Computed values

According to r²SCAN+U, V3AlNaO8 (Cm, #8) has a density of 3.96 g/cm³.